Simulation summary

Crystal  Space group  System  Functional  Remark  Minimum Pd–Se interatomic distance in charge state +1 [Å]  Distance of the Pd atom from the lattice site, charge +1 [Å]
ordered Mg0.125Zn0.875Se  F-43m  palladium on the zinc site, ordered alloy, Wyckoff position 4b, coordinated by 4 Se at an average distance of 2.47 Å  DFT (r2SCAN)  this charge state isn't settled  2.51  0.03